Calculated properties

Task: estimate the PBEsol result for SnP (P-3m1).
Answer: elastic stiffness constant C13 37.95 GPa, elastic stiffness constant C33 74.85 GPa, elastic stiffness constant C44 21.80 GPa, VRH Poisson's ratio 0.340, polycrystalline longitudinal elastic wave velocity vl 3.800 km s⁻¹ and polycrystalline transverse sound velocity 1.873 km s⁻¹

Q: What does LDA give for ZrTiN2 (P4/mmm, No. 123)?
A: The elastic stiffness constant C13 is 113.8 GPa, the elastic stiffness constant C33 is 639.3 GPa, the elastic stiffness constant C44 is 143.4 GPa, the VRH Poisson's ratio is 0.241, the polycrystalline longitudinal elastic wave velocity vl is 8.963 km s⁻¹ and the polycrystalline transverse sound velocity is 5.237 km s⁻¹.